[DFT-PBEsol] interstitial C in a bcc Mo Σ27 (1 -4 1)/(-11 -4 5) asymmetric GB with 35.4° misorientation, site at rank 64 of 67 in descending stability according to a machine-learned interatomic potential, solute atoms per area 0.79 nm⁻² (remark: not checked against measurements): segregation energy from its most stable site in bulk Mo (negative if bound) = -0.27 eV